Calculated properties

| formula | space group | method | mean atomic volume [Å³ per atom] |
|---|---|---|---|
| Br6 Cd1 Cs1 Lu1 | P312 | DFT-r2SCAN | 40.4 |
| GeTe2 (germanium ditelluride) | P41212 | DFT-HSE06 | 35.3 |